First-principles data

Q: What does DFT-PBEsol give for a (001)-oriented Ni3 Sb2 Sn2 surface (C2/m, no. 12) (15.3-Å-thick slab)?
A: The DOS near E<sub>F</sub> (about ±0.2 eV) is 0.510 states/eV per atom.

Q: What does DFT-PBE give for the neutral selenium vacancy (VSe) in ordered CdS<sub>0.5</sub>Se<sub>0.5</sub> (P-4m2, no. 115) (relative to the pure elements, supercell of 32 atoms)?
A: The ΔE<sub>f</sub> is 2.64 eV.

Task: estimate the optB88-vdW result for a neutral Ti vacancy in ZrTiN2 (R-3m) (28-atom cell).
Answer: DOS near E<sub>F</sub> (about ±0.4 eV) 0.303 states/eV per atom

Q: What does DFT (LDA) give for zinc-blende Si<sub>0.5</sub>Ge<sub>0.5</sub> (F-43m, no. 216)?
A: The V/N is 20.6 A^3/atom.

Task: estimate the DFT-r2SCAN result for the (001) surface of MgO (Fm-3m) (4.2 Å film).
Answer: average nearest-neighbor distance 2.098 angstrom, z<sub>max</sub> − z<sub>min</sub> of the slab's atomic positions 2.151 angstrom and shortest interatomic distance 2.098 angstrom

Q: What does DFT-HSE06 give for Ca1 Pb1 Te2 (P4/mmm, no. 123)?
A: The theoretical maximum gap around the Fermi energy is 1.607 eV and the theoretical E<sub>gap</sub> (HOMO-LUMO) is 1.607 eV.

Task: estimate the DFT-PBEsol result for a (11-20)-oriented Cd2 Cl1 P1 surface (P3m1, no. 156) (6.4-Å-thick slab).
Answer: surface formation energy 0.27 J/m2

Task: estimate the DFT-PBE result for a (110)-oriented rock-salt MnO surface (9.4-Å-thick slab) (remark: not the ground state).
Answer: net magnetization 2.38 μB per atom

Task: estimate the DFT-PBEsol result for MgCoO2 (Pc).
Answer: largest atomic spin magnetic moment 2.113 Bohr magnetons

Task: estimate the DFT (LDA) result for the neutral chromium vacancy (VCr) (8-fold site) in Cr2 Te3 (R-3, no. 148) (30-atom supercell, Te-rich conditions).
Answer: ΔE<sub>f</sub> -0.17 eV

Q: What does mBJ give for phosphorus replacing silicon (PSi) (site 2 of 3) in C5 Si3 Ti2 (R3m, no. 160) (x_P = 11.1%) (remark: doubtful)?
A: The total spin moment per cell is 1.005 Bohr magnetons and the largest atomic spin magnetic moment is 0.220 Bohr magnetons.

Task: estimate the DFT (LDA) result for Bi2Sb2S3Te2Se (Cm).
Answer: formation enthalpy -0.23 eV/atom

Task: estimate the MACE-MPA-0 (machine-learned potential) result for a (010)-oriented La1 O6 Sc2 Y1 surface (Cm, no. 8) (3.4-Å-thick slab).
Answer: surface formation energy 0.93 J/m2

Task: estimate the MACE-MPA-0 (machine-learned potential) result for C1 N2 Nb1 Ta2 (Amm2, no. 38) (remark: without LO-TO splitting).
Answer: highest phonon wavenumber at q = 0 (without LO–TO splitting) 568 cm⁻¹

Task: estimate the DFT (LDA) result for WSTe (R3m).
Answer: V/N 20.2 A^3/atom

Task: estimate the DFT (LDA) result for Ni1 Ru1 Si1 (P-62m, no. 189) (remark: doubtful: it includes the strain energy of another functional's geometry).
Answer: formation enthalpy -0.37 eV/atom